When Pb2HgSnS4 (Pmm2) is calculated with WC, the N(E) within ~0.2 eV of E_F is 0.130 states/eV per atom. We ran MACE-MPA-0 (machine-learned potential) on Cd3Hg2S4Se (R3m) and found that its lowest zone-center optical phonon frequency (negative if imaginary) is 21.30 cm⁻¹. We ran HISS on Ga₃Pd₂ (P3̄m1) and found that its atomic volume is 16.1 Å3/atom. We ran DFT-PBEsol on SnGeSSe (Pmmn) (at 0.5 GPa) and found that its a-axis lattice constant is 3.973 Å, its unit cell dimension b is 5.637 Å, its c lattice constant is 8.004 Å, its density is 5.601 g/cm^3, its avg. NN distance r_NN is 2.744 Å and its shortest Se–X distance (X in the first shell) is 2.806 Å. When Fe6AlGaSi4 (I4/mmm) is calculated with hybrid DFT (HSE06), the lowest zone-center optical phonon frequency (negative if imaginary) is 144.5 cm⁻¹. When LiTiRuAs (F-43m) is calculated with DFT (LDA), the ΔH_f is -0.63 eV/atom. We ran hybrid DFT (HSE06) on Ta4CN (I-4m2) and found that its N(E) within ~0.2 eV of E_F is 0.610 states/eV per atom. We ran r2SCAN+SOC on NbZr2C (Cmcm) and found that its ΔH_f is -0.25 eV/atom. When TiZr₂Mg₃N₆ (C2/m) is calculated with DFT (r2SCAN) (remark: without LO-TO splitting), the highest Γ-point phonon frequency is 672 cm⁻¹. When ordered MoS₁.₇₅Se₀.₂₅ (Cm) is calculated with optPBE-vdW, the ΔH_f is -0.97 eV/atom. We ran DFT-PBEsol on RbLaSe2 (P-3m1) and found that its average electron effective mass is 0.71 m0. We ran r2SCAN+D3(BJ) on CaZrO3 (Cmcm) and found that its average electron effective mass is 0.80 m0. We ran PET-OMat-S (machine-learned potential) on MnP-type palladium monosilicide (Pnma) (ε_biax = -3.6% in the (100) plane, all other strains zero) and found that its E_strained − E_unstrained is 43.60 meV per atom and its average in-plane stress (tensile positive) is -14.14 GPa. We ran DFT (r2SCAN) on AgAsCO (P2₁/m) and found that its hole conductivity effective mass (directional harmonic mean) is 0.477 m0. When BiCaAsO₆ (P312) is calculated with LC-ωPBE+SOC, the computed E_gap is 8.69 eV. We ran DFT (r2SCAN) on RuO₂ (ruthenium oxide) (Pnnm) (in the unit cell of RuN₂) and found that its N(E) within ~0.4 eV of E_F is 0.618 states/eV per atom and its highest Γ-point phonon frequency of the simulation cell is 821.0 cm⁻¹. We ran DFT (r2SCAN) on In₅AuY (P4/mmm) and found that its computed E_gap is 0.00 eV. We ran HSE06+D3(BJ) on IO₂F (iodine dioxide fluoride) (Cc) ((010)-plane biaxial strain: +3%) (remark: doubtful: it relaxed to a cell whose proportions differ from the given one's by over 8%) and found that its computed smallest direct gap is 4.375 eV, its E_strained − E_unstrained is 3.286 meV per atom and its average in-plane stress (tensile positive) is 1.051 GPa. We ran optPBE-vdW on PtBaGe₃ (I4mm) and found that its N(E) within ~0.2 eV of E_F is 0.375 states/eV per atom. We ran MVS on LaN (lanthanum mononitride) (P6₃/mmc) (remark: doubtful: the gap is so narrow that the bands may be crossed or inverted) and found that its computed E_gap is 0.14 eV. When V₂W₂CN₃ (Pm) is calculated with hybrid DFT (HSE06), the computed E_gap is 0.00 eV. We ran PET-OMat-S (machine-learned potential) on SrLiP (P4/nmm) and found that its C44 is 33.61 GPa, its Poisson's ratio (Hill) is 0.206, its isotropic aggregate V_P is 5.228 km/s, its isotropic aggregate V_S is 3.182 km/s and its Debye characteristic temperature from elastic data is 374.4 K. When YRa₂SbO₆ (Fm3̄m) is calculated with DSH, the computed smallest direct gap is 6.863 eV. We ran DFT (LDA) on ordered BiSbS₁.₅Te₁.₅ (R3̄m) (strained +4.5% in shear between [11̄00] and [0001]) and found that its E_strained − E_unstrained is 6.509 meV per atom and its shear stress σ_s is 1.697 GPa.